Calculated properties

Task: estimate the DFT (PBEsol) result for a sheet of Ge2PbC3 (+4.8% biaxial strain in its plane).
Answer: DOS within ~0.2 eV of E_F 0.153 states/eV per atom, strain energy 59.77 meV atom⁻¹ and average in-plane stress (tensile positive) 14.43 N/m

Q: What does DFT (LDA) give for ScHO₂ in P6₃/mmc (remark: doubtful: it includes the strain energy of another functional's geometry)?
A: The enthalpy of formation is -2.9 eV per atom.
Experiment gives ScHO2 (orthorhombic) a formation enthalpy of -1093.3 kJ/mol (298 K).